Task: estimate the r2SCAN+SOC result for CdMnCr4S8 (F-43m).
Answer: spin magnetisation 0.31 T

Q: What does r2SCAN+SOC give for ScFe2Ga (Pmma)?
A: The spin magnetisation is 0.80 T.

Q: What does r2SCAN+SOC give for CuV2Se2S2 (F-43m)?
A: The spin magnetisation is 0.28 T.

Task: estimate the r2SCAN+SOC result for VFe5Al4 (P4/mmm).
Answer: spin magnetisation 0.25 T

Q: What does r2SCAN+SOC give for ZrFe4Au (F-43m)?
A: The spin magnetisation is 1.26 T.

Task: estimate the r2SCAN+SOC result for TiVMoPt (F-43m).
Answer: spin magnetisation 0.19 T

Task: estimate the r2SCAN+SOC result for Sc3Co4Ga2 (C2/m).
Answer: spin magnetisation 0.40 T

Q: What does r2SCAN+SOC give for MoCrMnGa (F-43m)?
A: The spin magnetisation is 1.04 T.